Calculated properties

## Ta2Ru3Al (space group Cmmm)
PBEsol results
remark: without LO-TO splitting
maximum zone-center phonon frequency (no LO-TO splitting): 325 1/cm